First-principles data

crystal	symmetry	system	theory	result
Ti2Zr2GeSi	P4mm, #99	(001) plane strained biaxially by +2%	DFT-HSE06	computed Eg 0.00 eV
WNbSiC3	P3m1, #156	-	rev-vdW-DF2	lowest zone-centre optic mode frequency (negative when imaginary) 82.26 cm-1
GaInZnS4	I-4, #82	-	SOGGA	me* 0.19 m0
Zn4MgSeTe4	Imm2, #44	-	DFT-r2SCAN	computed min. direct gap 1.823 eV